Simulation summary

At the vdW-DF-cx level, a sheet of InBi2Te4 in R-3m (2 layers) shows a WF of 4.7 eV.
At the r2SCAN level, a (100)-oriented surface of In₂ZnGeN₄ in No. 121 (4.8 Å film) shows a WF of 5.9 eV.
According to HSE06, B8P2As2Bi3Sb in Pm has a calculated electronic band gap of 0.8 eV.
According to PBEsol+SOC, Lu substituting for Eu (site 2 of 2) in Eu2SiS4 in P21/m (25% Lu) (remark: doubtful) has a net spin magnetization integrated over the cell of 20.57 μB, a largest atomic spin magnetic moment of 6.565 μB and a maximum magnitude of the site-projected orbital moment of 0.303 μB.
At the PBEsol level, a (110)-oriented surface of IrV₃ in No. 225 (8.4 Å film) shows a WF of 4.8 eV.
According to r2SCAN, a Lu-for-Hf substitution (4-fold site) in Hf₃Si₂ in No. 127 (1 in 24) has a substitution energy of 0.6 eV.
At the r2SCAN level, ZrTiCo2Ge2 in Pmn21 shows a mean interatomic distance between titanium and its 16 nearest neighbouring atoms of 2.976 Å.
According to PBEsol, In₂AuAgO₄ in No. 10 has a cell volume per atom of 15 Å^3/atom.